First-principles data

We ran r²SCAN + Boltzmann transport with a constant relaxation time on Al2 Cu1 Mg1 (Cmcm) (r2SCAN structure, axes a < c < b) (remark: this method missed its lab check on Hall coefficients for a constant mean free path) and found that its ordinary weak-field Hall coefficient at 295 K (negative if electron-like) (field along a) is 1.25 ×10⁻¹⁰ m³/C, its ordinary weak-field Hall coefficient at 295 K (negative if electron-like) (field along b) is 1.92 ×10⁻¹⁰ m³/C, its ordinary weak-field Hall coefficient at 295 K (negative if electron-like) (field along c) is 2.36 ×10⁻¹⁰ m³/C and its ordinary weak-field Hall coefficient at 295 K (negative if electron-like) (averaged over directions) is 1.84 ×10⁻¹⁰ m³/C.
When the reaction Ir(chd)* + O* → Ir* + cyclo[CH(O)CHCH2CH2CHCH]* on Ir(211) (chd: 1,3-cyclohexadiene) is calculated with harmonic transition-state theory on rev-vdW-DF2 (remark: this method missed its lab check on barriers; the barrier may be far too high, as the path may not begin at the reactant's lowest pose), the log10 of the forward rate constant in s⁻¹ (200 °C, per site at unit coverages) is -25.2, the log10 of the forward rate constant in s⁻¹ (300 °C, per site at unit coverages) is -18.4, the log10 of the forward rate constant in s⁻¹ (400 °C, per site at unit coverages) is -13.6 and the log10 of the backward rate constant in s⁻¹ (300 °C, per site at unit coverages) is -4.6.